[WC] Pt2CuIn (P4/mmm): theoretical bandgap = 0.00 eV
[GLLB-SC] ScGe2SbSe5 (P3m1): theoretical bandgap = 1.08 eV
[DFT-HSE06] OsRuAs4 (P2/m) (remark: doubtful: the step to a band edge, which was taken from another method's bands, may not hold here): theoretical bandgap = 1.20 eV
[DFT-r2SCAN] MnMo3P4 (P-6m2), under 7.5 GPa: theoretical bandgap = 0.00 eV
[DFT-r2SCAN] hcp cadmium metal, under 6 GPa: theoretical bandgap = 0.00 eV; vs expt.: Cd (P63/mmc) at ambient pressure: band gap = 0 eV (a metal, no gap)
[DFT-PBEsol] SrCaRu2O6 (P4/mmm), under 12 GPa: theoretical bandgap = 0.00 eV
[DFT-PBEsol] InGaAl2N4 (P3m1): theoretical bandgap = 1.12 eV
[DFT-PBEsol] SrSi2 (P4132), -4.5% biaxial strain in the (111) plane: theoretical bandgap = 0.00 eV; vs expt.: unstrained SrSi2 (SrSi2 type, P4332): band gap = 0.04 eV (thermal gap from carrier density at 180-300 K, Hall carrier density)
[DFT-PBEsol] Zr6NbN7 (R-3m), (0001) plane strained biaxially by -1.5%, remaining dimensions unchanged: theoretical bandgap = 0.00 eV
[DFT-r2SCAN] MgB2ZrO6 (R-3): theoretical bandgap = 4.90 eV
[DFT-PBEsol] TaW2N3 (P-3m1), on the lattice of TaNb2N3: theoretical bandgap = 0.00 eV
[vdW-DF-C09] LiNbO3-type ferrous titanate, with the lattice vectors of MnTiO3: theoretical bandgap = 0.00 eV